WC predicts that MoMn2Pt (No. 123) (on the lattice of CrMn2Pt) has a net moment of 0.39 μB per atom.